Calculations on Ba2SrTi3O9 (P3m1) (-1.5% biaxial strain parallel to (001)) with MACE-MPA-0 (machine-learned potential) (remark: doubtful: the cells may differ in a second way, such as a distortion that only some of them made, so their differences needn't come from the stated change) yield a V/N of 13 Å³/atom.